Calculated properties

Within r²SCAN+rVV10, one HF molecule in low-density a-SiO2 (at the migration bottleneck of one glass model, inside a ring with 9 Si and 9 O members, centred 2.56 Å from the nearest atom before gas insertion, tightest contact 2.08 Å from guest H to host O) (remark: the glass is a bond-switching model; a lower path may be missing) is found to have a jump distance of 1.3 Å, a max. net displacement of a matrix atom in the diffusion jump of 0.1 Å, a diffusion barrier of that individual hop from its less stable site, with coarser settings of 0.10 eV and a single-jump E_a from the more stable side (coarser settings) of 0.13 eV.
an isolated Cu adatom on a pseudomorphic Ru monolayer on Mo(110) was studied in r²SCAN+rVV10 (remark: not checked against measurements; a lower route may have been missed; the added element's arrangement is assumed), where its second-lowest directional hopping barrier for surface diffusion equals 0.647 eV.
Within r²SCAN-D4/SMD//B3LYP-D4, the OH⁻ pathway for Si–N cleavage of the SiO_xN_y model cluster Si(OSiH3)(NH2)2-NHSiH3 in water (microsolvated by 3 extra waters, 1 mol/L etchant, associative route, not the most favorable path found) (remark: this method missed its lab check; ωB97M-V's Si-N barriers are far below those from measured etch rates) is found to have a Gibbs free energy barrier at 25 °C (largest rise from the reactants or any preceding minimum) of 51.6 kJ/mol.
Within HSE06 on r²SCAN geometries, an In atom (neighbours O at 2.02, 2.07, 2.08 and 2.18 Å; nearest metal Ga at 2.98 Å; 1.85 Å from the defect) at an O vacancy holding one H (charge 0; as H on metal; the missing O was bonded to 2 In, 1 Ga and 1 Zn; nearest metals In at 1.9 Å, In at 2.1 Å, Zn at 2.2 Å, Ga at 3.3 Å and Ga at 3.4 Å) in amorphous form of InGaZnO4 (remark: not checked against measurements; a learned potential made the glass; it may ionize in a larger cell; this method's Ga and In couplings were 30 to 70% too small in two measured radicals; the isotropic part lacks core polarization; this form is never the stable one in HSE06) is found to have an a_iso(¹¹⁵In) of 402 MHz, a ¹¹⁵In HFCC (smallest-magnitude principal component) of 373 MHz, an A_mid(¹¹⁵In) (hyperfine principal value of intermediate magnitude) of 377 MHz and a ¹¹⁵In HFCC (largest-magnitude principal component) of 455 MHz.
Within DFT-LDA, Ce-substituted Pca2₁ HfO2, 6.25% of cation sites ((111) film, +2% biaxial strain, Hf30Ce2O64 SQS cell, homogeneous polarization switching with polar and spacer layers interchanged) (remark: not checked against measurements; another path to the same state is lower) is found to have a ΔE_sw (switching barrier) of 96.8 meV per formula unit.
Si (Fd-3m) with N on 0.781% of the Si sites (3.9×10²⁰ cm⁻³) (periodic array of neutral dopants, at the undoped r2SCAN lattice, site symmetry 3m, no spin-orbit coupling) was studied in r2SCAN meta-GGA (remark: not checked against measurements; another form is close in energy, and other methods may prefer it), where its N contribution to the conduction band minimum equals 4.1 % and its exchange splitting of the conduction band minimum (minority minus majority spin) equals -0.121 eV.
Within HSE06 on r²SCAN geometries, an O atom (bonded to 1 In and 3 Zn; 2.75 Å from the defect) at interstitial H (charge -1; as H on metal; nearest metals Zn at 1.7 Å, Zn at 1.8 Å, In at 2.6 Å, In at 2.9 Å and Ga at 3.0 Å) in non-crystalline In–Ga–Zn oxide with [In]:[Ga]:[Zn] = 5:1:6 (remark: such values missed their lab check; a learned potential made the glass; usually not the lowest form at this charge; the sign means little, as η is near 1) is found to have a ¹⁷O quadrupolar coupling constant C_Q of -2.78 MHz.
Hf(NMe2)4 adsorbed on bare C54-TiSi2(001) (molecular adsorption, coverage 0.64 nm⁻²) was studied in r²SCAN+rVV10 (remark: the thin slab distorts; the surface is metastable, as it has a lower form), where its shortest bond from adsorbate Hf to surface Si equals 2.85 Å, its shortest bond from adsorbate N to surface Ti equals 2.11 Å, its largest change in Hf-N bond length on adsorption equals 0.315 Å and its largest change in C-N bond length on adsorption equals 0.028 Å.